hexagonal TaN (space group P-62m, No. 189), migration of the Os interstitial by r2SCAN meta-GGA -> Bader charge of Os in the lowest-energy configuration -1.36 e, magnetic moment of Os in the lowest-energy state 0 μB, relaxation volume in the lowest-energy state 23.2 Å³, minimum Os-N distance in the ground state 2.24 Å, minimum Os-Ta distance in the ground state 2.25 Å
cubic Ag (space group Fm-3m, No. 225), Os_Ag at the (111) intrinsic stacking fault by r2SCAN meta-GGA -> Bader charge of Os at the site nearest the fault plane -0.23 e, nearest-neighbour distance of Os at the site closest to the fault plane 2.858 Å, Bader charge on Os in the bulk-like region far from the fault -0.21 e, Os nearest-neighbour distance far from the fault plane 2.86 Å, relaxation volume at a bulk-like site far from the fault plane -4.2 Å³
hexagonal VN (space group P-6m2, No. 187), Os diffusion by exchange with a vacancy, substitutional on the N site, paired with V_N by r2SCAN meta-GGA -> q<sub>Bader</sub>(Os) at the transition state -0.89 e, local magnetic moment on Os in the transition state 0.01 μB, relaxation volume at the saddle point 18.3 Å³, shortest Os–N separation in the transition-state geometry 2.11 Å, shortest Os–V separation in the transition-state geometry 2.18 Å
cubic NbC (space group Fm-3m, No. 225), Os diffusion by exchange with a vacancy, substitutional on the Nb site, paired with V_Nb by r2SCAN meta-GGA -> q<sub>Bader</sub>(Os) at the transition state 0.63 e, local magnetic moment on Os in the transition state 0 μB, relaxation volume at the saddle point 3.5 Å³, shortest Os–C separation in the transition-state geometry 1.99 Å
trigonal Ni<sub>2</sub>Al<sub>3</sub> (space group P-3m1, No. 164), Os diffusion by exchange with a vacancy, substitutional on the Ni site, paired with V_Ni by r2SCAN meta-GGA -> q<sub>Bader</sub>(Os) at the transition state -2.77 e, local magnetic moment on Os in the transition state 0 μB, relaxation volume at the saddle point 6.5 Å³, shortest Os–Al separation in the transition-state geometry 2.32 Å